TiFeCo3Au [R3m] was studied in TM (remark: doubtful: it includes the strain energy of another functional's geometry), where its enthalpy of mixing ΔH_mix from the F-43m end members TiCo4Au and TiFe4Au equals -27.70 meV/atom.